DFT results

Compound  Case  Method  Remark  Result
CCO* on O-precovered Rh(111), 7.9 O nm⁻²  surface cell area 1.01 nm²  rev-vdW-DF2  the layer rearranges into a higher form than its reference, and a lower one may exist; the search may have missed a lower arrangement of the layer  shortest C-Rh distance (adsorbate C, surface Rh) 2.01 Å; C–C bond length in the adsorbate 1.34 Å; C–O bond length in the adsorbate 1.16 Å
(1̄11)-oriented monoclinic HfO₂ after surface hydroxylation (2.3 × 10¹⁴ terminal and 2.3 × 10¹⁴ bridging OH groups/cm²)  surface O atom (bonded to 3 Hf, and to Hf of the adsorbate; 1.1 Å below the adsorbate-free surface's top heavy atom) beside intact adsorbed Hf(NEtMe)4, adsorbed at an areal density of 0.76/nm²  r²SCAN ΔSCF on r²SCAN+rVV10 geometries  its lab check passed, but had no case like this  O 1s core-electron binding energy (CEBE) from the adsorbate-free substrate's vacuum level on a scale anchored to one measured line 535.10 eV; XPS chemical shift of O 1s from the substrate component -0.10 eV; ΔBE_initial(O 1s) vs. substrate peak -0.03 eV; final-state term of ΔE_B(O 1s) relative to the substrate peak -0.07 eV
HfO₂ (polar orthorhombic Pca2₁) doped with Nd on 12.5% of the cation sublattice and charge-balanced by vacancies on 3.12% of O sites  stress-free, one Hf₂₈Nd₄O₆₂ SQS, most favourable unconstrained ferroelectric reversal path identified in a cell of 32 f.u.  r²SCAN+rVV10  not checked against measurements; the polar phase is strongly distorted  ferroelectric switching barrier 65.0 meV per formula unit
α-GaN  H substituting for N, neutral, off-site H, vacancy–interstitial-like, directionally averaged  r²SCAN + T-matrix and Boltzmann transport  this method missed its lab check  300 K lattice thermal conductivity at a defect density of 1E17 cm-3 239 W/m·K; κ_lat(300 K) at a defect concentration of 1×10¹⁸ cm⁻³ 231 W/m·K; lattice thermal conductivity κ_l (300 K, 1e19 defects/cm³) 182 W/m·K; κ_L at 300 K with 1 × 10²⁰ defects/cm³ 81.1 W/m·K
the reaction CH3C(CH)CC(CH2)CH3* + O* → CH3C(CH)CC(CH)CH3* + OH* on Ru(10-11)  -  optB88-vdW//rev-vdW-DF2  the same calculation in rev-vdW-DF2 missed its lab check  energy barrier measured from the isolated adsorbed reactants 1.39 eV
α-quartz O₂Si  Ge–P defect pair (Ge_Si–P_Si), charge +1, atom: Ge with 4 O at 1.72 to 1.80 Å, part of the defect  r²SCAN ΔSCF  such values missed their lab check  Ge 2p core-level shift with respect to Ge_Si in the 0 charge state 1.28 eV; Ge 2p BE shift due to initial-state effects, relative to the Ge-on-Si defect at q = 0 1.30 eV; final-state component of the Ge 2p CLS (vs. Ge_Si with q = 0) -0.02 eV
amorphous InGaZnO₄ quenched at 270 K/ps  O atom (neighbours Ga at 1.85 Å (which has 4 O), Ga at 1.96 Å (4 O), Zn at 2.00 Å (4 O); 2.29 Å from the defect) at an O vacancy (charge +2; the missing O was bonded to 1 In, 1 Ga and 1 Zn; nearest metals In at 1.9 Å, Zn at 2.0 Å, Ga at 2.5 Å, Ga at 3.1 Å and Ga at 3.3 Å)  r²SCAN ΔSCF  not checked against measurements; a learned potential made the glass; without the cell's charged background, about 0.2 eV higher per unit of positive charge  ΔE_B(O 1s) with respect to the pristine-film O average 0.85 eV
free pair of neutral silicon and strontium atoms  state: lowest found, energy reference: free atoms  scalar-relativistic r²SCAN  not checked against measurements  pair interaction energy at an interatomic distance of 0.2 Å 9966.0 eV; pair interaction energy at an interatomic distance of 0.25 Å 6152.9 eV; pair interaction energy at an interatomic distance of 0.3 Å 4004.9 eV; pair interaction energy at an interatomic distance of 0.35 Å 2746.6 eV; pair interaction energy at an interatomic distance of 0.4 Å 1972.9 eV; pair interaction energy at an interatomic distance of 0.45 Å 1462.8 eV
Si dangling bond (backed by three N) with added Cl near the interface of SiO2 on Si3N4  6.8 Å deep in a-Si₃N₄, measured from interface 1  HSE06  one site in one model; shallow levels aren't counted; a lower structure may be missing; the passivant doesn't stay bonded at the defect; the defect moves or rebonds away from this site  most stable defect charge state with the Fermi energy at the amorphous Si₃N₄ valence-band edge 2 e; defect charge state with the Fermi level at the conduction band edge of amorphous Si₃N₄ 0.00 e
gaseous B(NH2)3  name: triaminoborane  ωB97X-D3(BJ)  -  B–N interatomic distance (central atom to ligand) 1.431 Å; N-B-N bond angle 120 degrees
2-atom Ir cluster on TiN(111), with a full layer of O in the places of the next N, and H on one O in three  energetically best arrangement flat on the substrate  r²SCAN+rVV10  an idealized termination  shortest intracluster Ir–Ir distance 2.28 Å; min. distance to a surface oxygen atom 1.95 Å; cluster charge by Bader (QTAIM) partitioning -0.10 e; cluster-projected net spin moment, Hirshfeld scheme 2.8 μ_B; metal–support adhesion energy of the whole cluster, with the free cluster held in its adsorbed shape (positive if bound) 2.08 eV
amorphous TiO2 with 4.1 OH per nm²  reaction O-H* + MoCl5 → O-MoCl4* + HCl at a full inhibitor layer of butylphosphonic acid (bound by BuPO3H2 + OH* → PC4H10O3* + H2O; 3.4 per nm²), 1.46 nm² cell, gas at 10 Pa  transition-state theory on r²SCAN+rVV10  not checked against measurements; from a constrained structure, not a true saddle; one patch of a glass that a learned potential made; the final products' energy is unknown; with estimated vibrations  log10(net TOF / s⁻¹) at 250 °C, without competing reactions -21.5; log10(net TOF / s⁻¹) at 400 °C, without competing reactions -17.0; log10(net TOF / s⁻¹) at 550 °C, without competing reactions -14.2